Calculations on Mo(CO)6 adsorbed on silicon (100)-(2×1) terminated with one Cl per dimer atom (molecular adsorption, coverage 0.85 nm⁻²) with r²SCAN+rVV10 (remark: not checked against measurements) yield an electronic adsorption energy ΔE_ads, exothermic negative of -0.33 eV.